Formula & System & Functional & Shortest Cl-Ru distance from the solute [angstrom] & Bader charge of the Cl solute [e] & Hirshfeld magnetic moment on the Cl solute atom [μB] & Chlorine solute atomic volume from Voronoi analysis [Å3] \\
\hline
Cl at the Σ13 (31$\bar{4}$0) symmetric tilt grain boundary about [0001] in hcp Ru & most favorable segregation site, 1 solute per 0.83 nm² & DFT (r2SCAN) & 2.30 & -0.50 & 0.00 & 16.0 \\